DFT results

Q: What does DFT (r2SCAN) give for KZnBr3·2H2O (space group P2_1/c, no. 14)?
A: The elastic constant C44 is 6.0 GPa, the elastic constant C55 is 4.7 GPa, the elastic constant C66 is 7.6 GPa, the elastic constant C15 is 0.9 GPa, the elastic constant C25 is 0.5 GPa and the elastic constant C35 is -2.0 GPa.